DFT results

TiTaO4 (titanium tantalum oxide) [#109]
functional: DFT (PBEsol)
ΔE_f: -2.93 eV atom⁻¹

Na2PbSb2 (sodium lead antimonide) [#72]
functional: DFT (r2SCAN)
ΔE_f: -0.24 eV atom⁻¹

Sc2HfVO (scandium hafnium vanadium oxide) [#123]
functional: LAK
remark: not the ground state; doubtful: it includes the strain energy of another functional's geometry
ΔE_f: -1.15 eV atom⁻¹

Lu2Zn2AsSbO2 [P4mm]
functional: DFT (PBEsol)
ΔE_f: -1.70 eV atom⁻¹